GLLB-SC gives CdBe3SSe3 (space group #160) an electron band mass of 0.62 m₀.
DFT-PBEsol predicts that C3Si2 (space group #160) (+1% equibiaxial strain in (0001)) has an electron band mass of 0.41 m₀.
DFT-PBE gives rutile tin(IV) oxide (space group #136) (+0.5% equibiaxial strain in (001)) an electron band mass of 0.16 m₀. Experimentally, unstrained SnO2 (P42/mnm) has an electron mass of 0.3 m_e (density-of-states).
mBJ predicts that strontium nickel tungstate (space group #225) (cell parameters taken from Ba2NiWO6) (remark: doubtful) has an electron band mass of 3.09 m₀.
DFT-PBE predicts that PbBPF10 (space group P-62m) has an electron band mass of 1.25 m₀.
DFT-PBEsol gives BaSrHfZrO6 (space group #47) an electron band mass of 0.47 m₀.
DFT-r2SCAN gives Be2C (space group Fm-3m) (-0.75% uniaxial strain along [111]) an electron band mass of 0.29 m₀.
DFT-PBE gives NaLiTaNbO6 (space group #146) (+1.2% equibiaxial strain in (0001)) an electron band mass of 1.34 m₀.